Simulation summary

PBEsol run on NiCdCs2F6 [Fm-3m], neutral fluorine self-interstitial (F_i), 30 atoms/cell (remark: not the ground state) finished: net magnetic moment of the simulation cell (spin only) = 7 μ_B, highest spin magnetic moment among all atomic sites = 1.802 μ_B
vdW-DF-C09 run on Mg2Sr3BaSi4O14 [Cm] (remark: doubtful: it includes the strain energy of another functional's geometry) finished: excess enthalpy over a mechanical mixture of P-421m Ba2MgSi2O7 and P-421m Sr2MgSi2O7 = 0.529 meV/atom
r²SCAN-L run on W2OF8 [C2/m], tantalum dopant on a tungsten site (TaW), 1 in every 6 substituted (remark: doubtful: it includes the strain energy of another functional's geometry) finished: energy of substitution = -3.65 eV
PBEsol run on IrMgRbCl6 [P312], neutral fluorine interstitial (F_i), 27-atom supercell, referenced to the pure elements finished: formation energy E_f = -1.40 eV
HSE06 run on Zn2Cu4Si2TeSe7 [P1] finished: excess enthalpy over a mechanical mixture of P1 Cu2ZnSiTe4 and P1 Cu2ZnSiSe4 = 7.630 meV/atom
r²SCAN+rVV10 run on Al4Ni5Zr(110) surface [P4/mmm], 6.1 Å thin film finished: work function φ = 4.47 eV
r²SCAN run on HCrO2 [Cc], neutral H interstitial, 32-atom cell, from the pure elements finished: formation energy E_f = 2.31 eV
vdW-DF2 run on Sn4Ir [P4/nbm] finished: DOS within ~0.4 eV of E_F = 0.513 states/eV per atom